BaCaW2O8 (I-4, tetragonal) was studied in HSE12s (remark: doubtful: it includes the strain energy of another functional's geometry), where its mixing energy relative to BaWO4 and CaWO4 in the I41/a structure equals 34.47 meV atom⁻¹.